Computed values

## SnCs₂Br₃I₃ in R3m
r²SCAN results
electron effective mass: 0.32 electron masses

## Al₂GaN₃ in P3m1
LDA results
electron effective mass: 0.33 electron masses

## NaSbO₃ in P4/mbm
GGA-PBEsol results
electron effective mass: 0.36 electron masses

## MnI₂ in C2/m, +3.6% [010] uniaxial strain
LDA results
remark: doubtful
electron effective mass: 1.42 electron masses

## ZnCd₃S₄ in P3m1, under biaxial strain of -2.4% in the (0001) plane
LDA results
electron effective mass: 0.12 electron masses

## YSc2InN4 in Pmm2, -2% biaxial strain in the (001) plane
rSCAN results
electron effective mass: 0.30 electron masses

## Sc2InAlN4 in P2/m, -3% biaxial strain in the (010) plane
WC results
remark: doubtful
electron effective mass: 0.48 electron masses

## TiSiC2 in P63mc, -3% biaxial strain in the (0001) plane, other dimensions held
GGA-PBEsol results
electron effective mass: 0.30 electron masses

## Mg3SSe2 in P3m1
GGA-PBE results
electron effective mass: 0.21 electron masses

## AgNaCl₂ in P3m1
GGA-PBEsol results
electron effective mass: 0.37 electron masses

## zinc-blende AlAs in F-43m, +1.2% uniaxial strain along [001]
PBE+D3(BJ) results
electron effective mass: 0.43 electron masses
measured: unstrained AlAs (zinc blende, F-43m): electron mass = 0.71 m_e (density-of-states)

## Mg2GeSiN4 in Pc
GGA-PBE results
electron effective mass: 0.30 electron masses